TlBa₂BiS₅ in Cmc2₁ | r2SCAN+rVV10 | distance between the nearest thallium and sulfur atoms: 2.48 Å | distance between the nearest bismuth and sulfur atoms: 2.59 Å | distance between the nearest barium and sulfur atoms: 3.15 Å
K₂Zr(PO₄)₂ in P3̄ | r2SCAN | distance between the nearest phosphorus and oxygen atoms: 1.51 Å | distance between the nearest zirconium and oxygen atoms: 2.08 Å | distance between the nearest potassium and oxygen atoms: 2.62 Å
cubic ReO₃ in Pm3̄m | r2SCAN | distance between the nearest rhenium and oxygen atoms: 1.87 Å
Ba₅Au₄ in P2₁/c | r2SCAN | distance between nearest gold atoms: 2.96 Å | distance between the nearest barium and gold atoms: 3.28 Å